Computed values

Ga at the Ge position in RuNiGe<sub>4</sub> (I4/mcm) (12.5% Ga doping) was studied in LDA, where its density of states within about 0.4 eV of the Fermi level equals 0.404 states/eV per atom.

Hf substituting for Nb (4-fold site) in Ba2Nb5O9 (P4/mmm) (10% Hf) was studied in PBEsol, where its density of states within about 0.4 eV of the Fermi level equals 0.250 states/eV per atom.

A neutral vacant Ge site (site 9 of 14) in ordered Sn<sub>0.125</sub>Ge<sub>0.875</sub> (Pm) (supercell of 32 atoms) was studied in HISS (remark: doubtful: a label or description may not fit the structure that was computed), where its density of states within about 0.4 eV of the Fermi level equals 0.129 states/eV per atom.

A neutral vacant Al site in Sr<sub>3</sub>TiAl<sub>2</sub>O<sub>9</sub> (P-3m1) (supercell of 45 atoms) was studied in optB88-vdW, where its density of states within about 0.4 eV of the Fermi level equals 0.720 states/eV per atom.

Within PBEsol, P at the Se position (site 2 of 2) in La<sub>8</sub>GeSe<sub>7</sub> (I4/mmm) (substituted fraction x = 1/14) is found to have a density of states within about 0.4 eV of the Fermi level of 0.514 states/eV per atom.

C at the N position (site 2 of 2) in TaWN (P31m) (substituted fraction x = 1/9) was studied in PBEsol, where its density of states within about 0.4 eV of the Fermi level equals 0.498 states/eV per atom.

Within HSE06, In at the Ge position (next to 1 C) in SnGe<sub>4</sub>C (Cm) (6.25% In doping) is found to have a density of states within about 0.4 eV of the Fermi level of 0.092 states/eV per atom.

Within r2SCAN, Ge at the Si position in Mn<sub>2</sub>Co<sub>3</sub>Si (Cmmm) (substituted fraction x = 1/6) is found to have a density of states within about 0.4 eV of the Fermi level of 0.589 states/eV per atom, a spin polarisation near the Fermi level of 42.58 %, a net spin moment of the cell of 54.99 μB and a largest spin moment on one atom of 3.373 μB.

Within r²SCAN+SOC, a neutral Y vacancy in YAu4Sn (P4/mmm) (24-atom cell) is found to have a density of states within about 0.4 eV of the Fermi level of 0.361 states/eV per atom.

A neutral vacant In site (7-fold site) in Rh<sub>3</sub>In<sub>4</sub> (R-3m) (supercell of 28 atoms) was studied in PBEsol, where its density of states within about 0.4 eV of the Fermi level equals 0.531 states/eV per atom.

Within r2SCAN, Sc<sub>2</sub>RhGa<sub>8</sub> (P4/mmm) is found to have a density of states within about 0.4 eV of the Fermi level of 0.306 states/eV per atom.

Within PBEsol, In substituting for Sn in PdAuSn4 (P4/mmm) (1 in 16) is found to have a density of states within about 0.4 eV of the Fermi level of 0.419 states/eV per atom.

Within PBEsol, Sc<sub>10</sub>Sb<sub>5</sub>As<sub>3</sub>Se<sub>2</sub> (Pm) is found to have a density of states within about 0.4 eV of the Fermi level of 0.312 states/eV per atom and an energy of mixing from Sc5Sb4Se and Sc5As4Se in the I4/m structure of 22.42 meV/atom.

Cl at the S position (site 1 of 5) in Zr<sub>2</sub>Sn<sub>3</sub>S<sub>5</sub>Se<sub>5</sub> (P1) (substituted fraction x = 1/10) was studied in rVV10, where its density of states within about 0.4 eV of the Fermi level equals 0.183 states/eV per atom.

Y<sub>2</sub>Ni<sub>4</sub>CuAs<sub>3</sub> (P-4m2) was studied in MS1, where its density of states within about 0.4 eV of the Fermi level equals 0.532 states/eV per atom.

Within HSE06, a neutral Ca interstitial in CaPtPdAl2 (P4/nmm) (30-atom cell) is found to have a density of states within about 0.4 eV of the Fermi level of 0.359 states/eV per atom.